First-principles data

| Compound | Space group | System | Theory | Result |
|---|---|---|---|---|
| Yb2Ni12As7 | P-6 | - | HSEsol | density of electronic states g(E) within roughly 0.4 eV on either side of the Fermi level 0.414 states/eV per atom |
| PtPd₆Au₂ | C2/m | (100)-oriented surface, 4.2 Å slab | EAM (force field) | surface energy per unit area 1.68 J m⁻² |